r²SCAN run on SrZnBiH (P3m1, no. 156) finished: hole mass (harmonic mean over directions) = 0.098 m_e